{"compound": "gas-phase dissociation MoCp2F2⁺ → MoCpF2 + Cp⁺", "method": "ωB97M-V//ωB97X-D3(BJ)", "remark": "not checked against measurements; a ground state's spin is unsure", "dissociation energy at 0 K [eV]": 4.43}
{"compound": "the gas-phase dissociation Mo(NtBu)2(NMe2)2⁺ → Mo(NtBu)2(NMe2)⁺ + NMe2", "method": "ωB97M-V//ωB97X-D3(BJ)", "remark": "not checked against measurements", "dissociation energy at 0 K [eV]": 2.66}